First-principles data

DFT-r2SCAN run on (110) Ge2Sn surface in No. 74, H-terminated 11.9 Å slab finished: nucleus-to-nucleus film thickness excluding hydrogen atoms = 11.20 Å, smallest separation between two non-hydrogen atoms = 2.444 Å
DFT-HSE06 run on (100) GeSi surface in No. 58, H-terminated 11.1 Å slab finished: nucleus-to-nucleus film thickness excluding hydrogen atoms = 9.690 Å, smallest separation between two non-hydrogen atoms = 2.338 Å
DFT-HSE06 run on (001) Ge5Si surface in No. 4, H-terminated 11.8 Å slab finished: nucleus-to-nucleus film thickness excluding hydrogen atoms = 10.85 Å, smallest separation between two non-hydrogen atoms = 2.406 Å
DFT-HSE06 run on (100) Ge2Si surface in No. 10, H-terminated 10.3 Å slab finished: nucleus-to-nucleus film thickness excluding hydrogen atoms = 9.084 Å, smallest separation between two non-hydrogen atoms = 2.346 Å
DFT-HSE06 run on (001) SiSn surface in No. 95, H-terminated 7.4 Å slab finished: nucleus-to-nucleus film thickness excluding hydrogen atoms = 6.094 Å, smallest separation between two non-hydrogen atoms = 2.345 Å
DFT-r2SCAN run on Sn3Ge2Si in Cm, (010) surface, 6.4 Å film, hydrogen-capped finished: nucleus-to-nucleus film thickness excluding hydrogen atoms = 4.254 Å, smallest separation between two non-hydrogen atoms = 2.387 Å
DFT-r2SCAN run on (001) GeSn surface in No. 51, H-terminated 6.2 Å slab finished: nucleus-to-nucleus film thickness excluding hydrogen atoms = 4.346 Å, smallest separation between two non-hydrogen atoms = 2.543 Å
DFT-HSE06 run on (100) Ge4SiSn surface in No. 119, H-terminated 4.1 Å slab finished: nucleus-to-nucleus film thickness excluding hydrogen atoms = 2.189 Å, smallest separation between two non-hydrogen atoms = 2.383 Å
DFT-HSE06 run on (010) Ge3Si surface in No. 25, H-terminated 6.5 Å slab finished: nucleus-to-nucleus film thickness excluding hydrogen atoms = 4.016 Å, smallest separation between two non-hydrogen atoms = 2.367 Å
DFT-r2SCAN run on gray tin (elemental tin), (311) surface plane, H-terminated 5.9 Å slab finished: nucleus-to-nucleus film thickness excluding hydrogen atoms = 5.487 Å, smallest separation between two non-hydrogen atoms = 2.806 Å
DFT-HSE06 run on (100) Ge2Si3 surface in No. 15, H-terminated 8.7 Å slab finished: nucleus-to-nucleus film thickness excluding hydrogen atoms = 7.860 Å, smallest separation between two non-hydrogen atoms = 2.339 Å
DFT-HSE06 run on (010) GeSi2 surface in No. 11, H-terminated 7.8 Å slab finished: nucleus-to-nucleus film thickness excluding hydrogen atoms = 5.898 Å, smallest separation between two non-hydrogen atoms = 2.342 Å
DFT-PBEsol run on (001) GeSi5 surface in No. 13, H-terminated 16.4 Å slab (remark: doubtful: the cell's symmetry or starting geometry may have kept it from a lower structure) finished: nucleus-to-nucleus film thickness excluding hydrogen atoms = 15.04 Å, smallest separation between two non-hydrogen atoms = 2.326 Å
DFT-r2SCAN run on (010) GeSiSn2 surface in No. 40, H-terminated 12.1 Å slab finished: nucleus-to-nucleus film thickness excluding hydrogen atoms = 10.49 Å, smallest separation between two non-hydrogen atoms = 2.414 Å
DFT-r2SCAN run on (100) GeSi2Sn surface in No. 40, H-terminated 12.1 Å slab finished: nucleus-to-nucleus film thickness excluding hydrogen atoms = 10.98 Å, smallest separation between two non-hydrogen atoms = 2.387 Å
DFT-r2SCAN run on (110) Ge3Sn surface in No. 25, H-terminated 10.6 Å slab finished: nucleus-to-nucleus film thickness excluding hydrogen atoms = 9.451 Å, smallest separation between two non-hydrogen atoms = 2.432 Å